Q: What does r2SCAN+rVV10 give for wurtzite ZnO doped with 8.33% Be on the cation sites ((0001)-oriented film at -1% biaxial strain, single Zn44Be4O48 special quasirandom structure) (remark: not checked against measurements)?
A: The piezoelectrically stiffened longitudinal sound velocity along the c axis is 6.87 km s⁻¹.

Q: What does r2SCAN+rVV10 give for wurtzite GaN doped with 8.33% In on the cation sites ((0001)-oriented film at +2% biaxial strain, single Ga44In4N48 special quasirandom structure) (remark: not checked against measurements)?
A: The piezoelectrically stiffened longitudinal sound velocity along the c axis is 7.63 km s⁻¹.

Q: What does HSE06 give for wurtzite AlN with 8.33% Be on the cation sublattice and 8.33% O on the anion sublattice (unstressed, disorder represented by a single Al44Be4N44O4 quasirandom cell)?
A: The piezoelectrically stiffened longitudinal sound velocity along the c axis is 11.16 km s⁻¹.

Task: estimate the r2SCAN+rVV10 result for AlN (wurtzite), Mg content 16.7% and Zr content 16.7% of cation sites (unstressed, disorder represented by a single Al32Mg8Zr8N48 quasirandom cell).
Answer: piezoelectrically stiffened longitudinal sound velocity along the c axis 8.72 km s⁻¹

Q: What does r2SCAN give for wurtzite Al0.75Sc0.25N with 2.08% Hf on the cation sublattice and 2.08% C on the anion sublattice (unstressed, disorder represented by a single Al35Sc12HfCN47 quasirandom cell)?
A: The piezoelectrically stiffened longitudinal sound velocity along the c axis is 8.97 km s⁻¹.

Task: estimate the HSE06 result for wurtzite GaN with Li on 12.5% of the cation sites and Nb on 12.5% of the cation sites (stress-free, one quasi-random Ga36Li6Nb6N48 cell) (remark: not checked against measurements).
Answer: piezoelectrically stiffened longitudinal sound velocity along the c axis 6.25 km s⁻¹

Q: What does r2SCAN+rVV10 give for w-AlN with 18.8% Hf and 6.25% compensating vacancies on the cation sublattice (unstressed, disorder represented by a single Al36Hf9N48 quasirandom cell)?
A: The piezoelectrically stiffened longitudinal sound velocity along the c axis is 7.57 km s⁻¹.

Q: What does r2SCAN give for wurtzite Ga0.75Sc0.25N doped with 4.17% La on the cation sites (unstressed, disorder represented by a single Ga34Sc12La2N48 quasirandom cell) (remark: not checked against measurements)?
A: The piezoelectrically stiffened longitudinal sound velocity along the c axis is 7.07 km s⁻¹.

Task: estimate the r2SCAN+rVV10 result for wurtzite GaN doped with 50% Sc on the cation sites ((0001)-oriented film at +2% biaxial strain, single Ga24Sc24N48 special quasirandom structure) (remark: not checked against measurements).
Answer: piezoelectrically stiffened longitudinal sound velocity along the c axis 6.66 km s⁻¹

Task: estimate the LDA result for wurtzite Al0.67Sc0.33N with 4.17% Si on the cation sublattice and 4.17% C on the anion sublattice (unstressed, disorder represented by a single Al30Sc16Si2C2N46 quasirandom cell).
Answer: piezoelectrically stiffened longitudinal sound velocity along the c axis 8.65 km s⁻¹

Task: estimate the LDA result for AlN (wurtzite), Zn content 8.33% and Ti content 8.33% of cation sites ((0001)-oriented film at +2% biaxial strain, single Al40Zn4Ti4N48 special quasirandom structure) (remark: not checked against measurements).
Answer: piezoelectrically stiffened longitudinal sound velocity along the c axis 9.32 km s⁻¹

Task: estimate the PBEsol result for wurtzite AlN doped with 8.33% Sc on the cation sites ((0001)-oriented film at -2% biaxial strain, single Al44Sc4N48 special quasirandom structure) (remark: not checked against measurements).
Answer: piezoelectrically stiffened longitudinal sound velocity along the c axis 10.61 km s⁻¹

Task: estimate the PBEsol result for wurtzite GaN doped with 16.7% Lu on the cation sites ((0001)-oriented film at -1% biaxial strain, single Ga40Lu8N48 special quasirandom structure) (remark: not checked against measurements).
Answer: piezoelectrically stiffened longitudinal sound velocity along the c axis 6.63 km s⁻¹

Q: What does LDA give for AlN (wurtzite), Ca content 8.33% and Zr content 8.33% of cation sites ((0001)-oriented film at 0% biaxial strain, single Al40Ca4Zr4N48 special quasirandom structure) (remark: not checked against measurements)?
A: The piezoelectrically stiffened longitudinal sound velocity along the c axis is 9.30 km s⁻¹.

Task: estimate the r2SCAN+rVV10 result for AlN (wurtzite), Zn content 4.17% and Sn content 4.17% of cation sites (unstressed, disorder represented by a single Al44Zn2Sn2N48 quasirandom cell).
Answer: piezoelectrically stiffened longitudinal sound velocity along the c axis 10.49 km s⁻¹

Task: estimate the r2SCAN result for wurtzite GaN with Sr on 12.5% of the cation sites and Ti on 12.5% of the cation sites (stress-free, one quasi-random Ga36Sr6Ti6N48 cell) (remark: not checked against measurements).
Answer: piezoelectrically stiffened longitudinal sound velocity along the c axis 7.09 km s⁻¹

Task: estimate the r2SCAN+rVV10 result for wurtzite GaN with Mg on 16.7% of the cation sites and Ta on 8.33% of the cation sites (stress-free, one quasi-random Ga36Mg8Ta4N48 cell) (remark: not checked against measurements).
Answer: piezoelectrically stiffened longitudinal sound velocity along the c axis 7.32 km s⁻¹

Q: What does LDA give for AlN (wurtzite), Sr content 4.17% and Ge content 4.17% of cation sites (unstressed, disorder represented by a single Al44Sr2Ge2N48 quasirandom cell)?
A: The piezoelectrically stiffened longitudinal sound velocity along the c axis is 10.22 km s⁻¹.

Q: What does LDA give for AlN (wurtzite), Be content 16.7% and Si content 16.7% of cation sites (unstressed, disorder represented by a single Al32Be8Si8N48 quasirandom cell)?
A: The piezoelectrically stiffened longitudinal sound velocity along the c axis is 11.04 km s⁻¹.

Q: What does PBEsol give for wurtzite-phase AlN in which 2.08% of the anions are replaced by carbon and 2.08% by oxygen (relaxed lattice, Al48CN46O simulation cell)?
A: The piezoelectrically stiffened longitudinal sound velocity along the c axis is 10.42 km s⁻¹.

Q: What does r2SCAN+rVV10 give for wurtzite GaN doped with 16.7% In on the cation sites ((0001)-oriented film at -1% biaxial strain, single Ga40In8N48 special quasirandom structure) (remark: not checked against measurements)?
A: The piezoelectrically stiffened longitudinal sound velocity along the c axis is 7.77 km s⁻¹.

Q: What does r2SCAN+rVV10 give for wurtzite Ga0.75Sc0.25N doped with 8.33% Lu on the cation sites (unstressed, disorder represented by a single Ga32Sc12Lu4N48 quasirandom cell) (remark: not checked against measurements)?
A: The piezoelectrically stiffened longitudinal sound velocity along the c axis is 6.67 km s⁻¹.

Task: estimate the LDA result for GaN (wurtzite), Li content 12.5% and Hf content 25% of cation sites (unstressed, disorder represented by a single Ga30Hf12Li6N48 quasirandom cell) (remark: not checked against measurements).
Answer: piezoelectrically stiffened longitudinal sound velocity along the c axis 5.52 km s⁻¹

Task: estimate the LDA result for wurtzite Zn0.67Mg0.33O with Sn on 4.17% of the cation sites and compensating vacancies on 4.17% of the cation sites (stress-free, one quasi-random Zn28Mg16Sn2O48 cell) (remark: not checked against measurements).
Answer: piezoelectrically stiffened longitudinal sound velocity along the c axis 5.86 km s⁻¹